First-principles data

## amorphous oxide with a metal composition of In:Ga:Zn = 5:1:6, Ga atom (neighbours O at 1.82, 1.84 and 1.95 Å; nearest metal Zn at 2.69 Å; 2.47 Å from the defect) with the most spin in its sphere at an O vacancy holding one H (charge 0; as H on metal; the missing O was bonded to 3 In and 1 Ga; nearest metals In at 2.2 Å, Ga at 2.5 Å, In at 2.7 Å, In at 2.9 Å and Zn at 3.4 Å)
LAK on r²SCAN geometries results
remark: not checked against measurements; a learned potential made the glass; it may ionize in a larger cell; the isotropic part lacks core polarization; this form is never the stable one in HSE06
isotropic average Tr(A)/3 of the ⁶⁹Ga hyperfine tensor: 1268 MHz
⁶⁹Ga principal hyperfine coupling (smallest in magnitude): 1205 MHz
intermediate-magnitude principal value of the ⁶⁹Ga hyperfine tensor: 1210 MHz
principal ⁶⁹Ga hyperfine coupling constant of largest magnitude: 1388 MHz

## amorphous oxide with a metal composition of In:Ga:Zn = 1:4:1, Ga atom (neighbours O at 1.81, 1.85, 1.87 and 1.90 Å; nearest metal Ga at 3.19 Å; 6.79 Å from the defect) at an O vacancy holding one H (charge 0; as H on metal; the missing O was bonded to 1 In, 2 Ga and 1 Zn; nearest metals Ga at 1.8 Å, Zn at 2.1 Å, In at 2.3 Å, Ga at 2.5 Å and Ga at 3.5 Å)
LAK on r²SCAN geometries results
remark: not checked against measurements; a learned potential made the glass; it may ionize in a larger cell; the isotropic part lacks core polarization; this form is never the stable one in HSE06
isotropic average Tr(A)/3 of the ⁶⁹Ga hyperfine tensor: 194 MHz
⁶⁹Ga principal hyperfine coupling (smallest in magnitude): 189 MHz
intermediate-magnitude principal value of the ⁶⁹Ga hyperfine tensor: 190 MHz
principal ⁶⁹Ga hyperfine coupling constant of largest magnitude: 202 MHz

## amorphous oxide with a metal composition of In:Ga:Zn = 1:2:1, Ga atom (neighbours O at 1.82, 1.85, 1.86 and 1.86 Å; nearest metal Zn at 2.81 Å; 2.31 Å from the defect) at interstitial H (charge 0; as H on metal; nearest metals Zn at 1.7 Å, Ga at 2.3 Å, Ga at 2.6 Å, Ga at 2.9 Å and Ga at 3.0 Å)
LAK on r²SCAN geometries results
remark: a learned potential made the glass; the isotropic part lacks core polarization; this form is never the stable one in HSE06
isotropic average Tr(A)/3 of the ⁶⁹Ga hyperfine tensor: -58.4 MHz
⁶⁹Ga principal hyperfine coupling (smallest in magnitude): -56.9 MHz
intermediate-magnitude principal value of the ⁶⁹Ga hyperfine tensor: -58.5 MHz
principal ⁶⁹Ga hyperfine coupling constant of largest magnitude: -59.7 MHz

## low-density amorphous structure of InGaZnO4 at 5.24 grams per cubic centimetre, Ga atom (neighbours O at 1.84, 1.84 and 1.88 Å; nearest metal Zn at 3.04 Å; 1.84 Å from the defect) with the most spin in its sphere at an O vacancy holding one H (charge 0; as H on metal; the missing O was bonded to 1 Ga and 2 Zn; nearest metals Ga at 1.8 Å, Zn at 1.9 Å, Zn at 2.1 Å, Zn at 2.8 Å and Zn at 3.8 Å)
LAK on r²SCAN geometries results
remark: not checked against measurements; a learned potential made the glass; it may ionize in a larger cell; the isotropic part lacks core polarization; this form is never the stable one in HSE06
isotropic average Tr(A)/3 of the ⁶⁹Ga hyperfine tensor: 1352 MHz
⁶⁹Ga principal hyperfine coupling (smallest in magnitude): 1300 MHz
intermediate-magnitude principal value of the ⁶⁹Ga hyperfine tensor: 1304 MHz
principal ⁶⁹Ga hyperfine coupling constant of largest magnitude: 1451 MHz

## a-GaZnO (Ga:Zn = 5:1), Ga atom (neighbours O at 1.85, 1.87, 1.87 and 1.91 Å; H at 2.02 Å; nearest metal Ga at 3.07 Å; 2.02 Å from the defect) at interstitial H (charge 0; as H on metal; nearest metals Ga at 2.0 Å, Ga at 2.4 Å, Ga at 2.9 Å, Ga at 3.0 Å and Ga at 3.0 Å)
HSE06 on r²SCAN geometries results
remark: a learned potential made the glass; this method's Ga and In couplings were 30 to 70% too small in two measured radicals; the isotropic part lacks core polarization; this form is never the stable one in HSE06
isotropic average Tr(A)/3 of the ⁶⁹Ga hyperfine tensor: -64.5 MHz
⁶⁹Ga principal hyperfine coupling (smallest in magnitude): -38.1 MHz
intermediate-magnitude principal value of the ⁶⁹Ga hyperfine tensor: -76.4 MHz
principal ⁶⁹Ga hyperfine coupling constant of largest magnitude: -78.9 MHz

## amorphous oxide with a metal composition of In:Ga:Zn = 3:1:2, Ga atom (neighbours O at 1.85, 1.86 and 1.90 Å; nearest metal In at 3.03 Å; 1.81 Å from the defect) with the most spin in its sphere at an O vacancy (charge +1; the missing O was bonded to 2 In, 1 Ga and 1 Zn; nearest metals Ga at 1.8 Å, In at 2.2 Å, In at 2.6 Å, Zn at 2.7 Å and Ga at 3.7 Å)
r2SCAN results
remark: not checked against measurements; a learned potential made the glass; it may ionize in a larger cell; this method's Ga and In couplings were 30 to 70% too small in two measured radicals; the isotropic part lacks core polarization; this form is never the stable one in HSE06
isotropic average Tr(A)/3 of the ⁶⁹Ga hyperfine tensor: 2555 MHz
⁶⁹Ga principal hyperfine coupling (smallest in magnitude): 2486 MHz
intermediate-magnitude principal value of the ⁶⁹Ga hyperfine tensor: 2487 MHz
principal ⁶⁹Ga hyperfine coupling constant of largest magnitude: 2691 MHz

## a-GaZnO (Ga:Zn = 1:2), Ga atom (neighbours O at 1.86, 1.93, 1.98 and 1.99 Å; nearest metal Ga at 2.83 Å; 1.75 Å from the defect) with the most spin in its sphere at an O vacancy (charge +1; the missing O was bonded to 1 Ga and 2 Zn; nearest metals Ga at 1.8 Å, Zn at 2.1 Å, Zn at 2.3 Å, Zn at 3.2 Å and Ga at 3.4 Å)
LAK on r²SCAN geometries results
remark: not checked against measurements; a learned potential made the glass; it may ionize in a larger cell; the isotropic part lacks core polarization; this form is never the stable one in HSE06
isotropic average Tr(A)/3 of the ⁶⁹Ga hyperfine tensor: 1560 MHz
⁶⁹Ga principal hyperfine coupling (smallest in magnitude): 1518 MHz
intermediate-magnitude principal value of the ⁶⁹Ga hyperfine tensor: 1522 MHz
principal ⁶⁹Ga hyperfine coupling constant of largest magnitude: 1639 MHz

## amorphous oxide with a metal composition of In:Ga:Zn = 2:3:1, Ga atom (neighbours O at 1.87, 1.89 and 1.91 Å; nearest metal Ga at 3.12 Å; 1.83 Å from the defect) with the most spin in its sphere at an O vacancy (charge +1; the missing O was bonded to 2 In and 2 Ga; nearest metals Ga at 1.8 Å, Ga at 2.1 Å, In at 2.2 Å, In at 2.5 Å and Zn at 3.3 Å)
LAK on r²SCAN geometries results
remark: not checked against measurements; a learned potential made the glass; the isotropic part lacks core polarization; this form is never the stable one in HSE06
isotropic average Tr(A)/3 of the ⁶⁹Ga hyperfine tensor: 2401 MHz
⁶⁹Ga principal hyperfine coupling (smallest in magnitude): 2338 MHz
intermediate-magnitude principal value of the ⁶⁹Ga hyperfine tensor: 2341 MHz
principal ⁶⁹Ga hyperfine coupling constant of largest magnitude: 2524 MHz

## a-InGaO (In:Ga = 1:1), Ga atom (neighbours O at 1.83, 1.84 and 1.92 Å; nearest metal Ga at 3.22 Å; 1.9 Å from the defect) with the most spin in its sphere at an O vacancy (charge +1; the missing O was bonded to 3 Ga; nearest metals Ga at 1.9 Å, Ga at 2.2 Å, Ga at 2.2 Å, Ga at 3.3 Å and In at 3.3 Å)
LAK on r²SCAN geometries results
remark: not checked against measurements; a learned potential made the glass; it may ionize in a larger cell; the isotropic part lacks core polarization; this form is never the stable one in HSE06
isotropic average Tr(A)/3 of the ⁶⁹Ga hyperfine tensor: 1939 MHz
⁶⁹Ga principal hyperfine coupling (smallest in magnitude): 1878 MHz
intermediate-magnitude principal value of the ⁶⁹Ga hyperfine tensor: 1880 MHz
principal ⁶⁹Ga hyperfine coupling constant of largest magnitude: 2060 MHz

## Ga2O3 with an amorphous structure, Ga atom (neighbours O at 1.84, 1.85, 1.86 and 1.88 Å; nearest metal Ga at 3.10 Å; 4.0 Å from the defect) at an O vacancy (charge +1; the missing O was bonded to 3 Ga; nearest metals Ga at 1.7 Å, Ga at 1.9 Å, Ga at 2.0 Å, Ga at 3.1 Å and Ga at 3.4 Å)
r2SCAN results
remark: not checked against measurements; a learned potential made the glass; this method's Ga and In couplings were 30 to 70% too small in two measured radicals; the isotropic part lacks core polarization; this form is never the stable one in HSE06
isotropic average Tr(A)/3 of the ⁶⁹Ga hyperfine tensor: 127 MHz
⁶⁹Ga principal hyperfine coupling (smallest in magnitude): 124 MHz
intermediate-magnitude principal value of the ⁶⁹Ga hyperfine tensor: 124 MHz
principal ⁶⁹Ga hyperfine coupling constant of largest magnitude: 134 MHz

## a-GaZnO (Ga:Zn = 1:5), Ga atom (neighbours O at 1.80, 1.83 and 1.84 Å; nearest metal Zn at 2.88 Å; 1.89 Å from the defect) at an O vacancy (charge +1; the missing O was bonded to 2 Ga and 1 Zn; nearest metals Ga at 1.6 Å, Ga at 1.9 Å, Zn at 2.2 Å, Zn at 3.0 Å and Zn at 3.4 Å)
r2SCAN results
remark: not checked against measurements; a learned potential made the glass; the structure isn't a minimum in HSE06; this method's Ga and In couplings were 30 to 70% too small in two measured radicals; the isotropic part lacks core polarization; this form is never the stable one in HSE06
isotropic average Tr(A)/3 of the ⁶⁹Ga hyperfine tensor: 257 MHz
⁶⁹Ga principal hyperfine coupling (smallest in magnitude): 224 MHz
intermediate-magnitude principal value of the ⁶⁹Ga hyperfine tensor: 229 MHz
principal ⁶⁹Ga hyperfine coupling constant of largest magnitude: 318 MHz

## a-GaZnO (Ga:Zn = 2:1), Ga atom (neighbours O at 1.86, 1.87, 1.94, 1.95 and 2.21 Å; nearest metal Ga at 2.73 Å; 2.01 Å from the defect) at an O vacancy holding one H (charge 0; as H on metal; the missing O was bonded to 2 Ga and 1 Zn; nearest metals Ga at 1.9 Å, Ga at 2.0 Å, Zn at 2.1 Å, Ga at 2.6 Å and Zn at 3.1 Å)
r2SCAN results
remark: not checked against measurements; a learned potential made the glass; this method's Ga and In couplings were 30 to 70% too small in two measured radicals; the isotropic part lacks core polarization; this form is never the stable one in HSE06
isotropic average Tr(A)/3 of the ⁶⁹Ga hyperfine tensor: 97.0 MHz
⁶⁹Ga principal hyperfine coupling (smallest in magnitude): 93.0 MHz
intermediate-magnitude principal value of the ⁶⁹Ga hyperfine tensor: 94.0 MHz
principal ⁶⁹Ga hyperfine coupling constant of largest magnitude: 104 MHz